Calculated properties

According to MS2, Co2SbAsS2 (P21) (remark: doubtful: it includes the strain energy of another functional's geometry) has an energy of mixing from CoSbS and CoAsS in the P213 structure of 26.63 meV/atom.